DFT results

Task: estimate the r2SCAN+rVV10 result for the etch step (*Ge)Ge(OH)3 + H2O(g) + NH3(g) → *GeH + Ge(OH)4(g) + NH3(g) (H2O breaking the last Ge-Ge back bond, with NH3 as the proton's relay; once the site has reacted with 2 H2O) on H-Ge(111) surface with each top Ge atom singly terminated (lateral cell size: 1.25 nm²) (remark: its k-points omit Γ, so the gap may be too wide).
Answer: pre-reaction highest occupied energy level of the slab with respect to vacuum -4.72 eV and pre-reaction lowest unoccupied energy level of the slab with respect to vacuum -3.22 eV

Task: estimate the r2SCAN+rVV10 result for the etch step (*O)SiF3 + HF(g) + HF(g) → *OH + HF(g) + SiF4(g) (HF breaking the last Si-O back bond, with a second HF as the proton's relay; once the site has reacted with 2 HF) on α-cristobalite SiO$_2$(101) with 4.9 × 10¹⁴ NH$_2$ cm⁻² (lateral cell size: 1.63 nm²) (remark: the surface is metastable, as it has a lower form).
Answer: pre-reaction highest occupied energy level of the slab with respect to vacuum -6.18 eV, pre-reaction lowest unoccupied energy level of the slab with respect to vacuum -0.70 eV, highest occupied energy level of the slab relative to vacuum after the reaction step and removal of any gaseous product -5.72 eV and vacuum-referenced energy of the slab's lowest unoccupied state after reaction and desorption of any volatile product -0.59 eV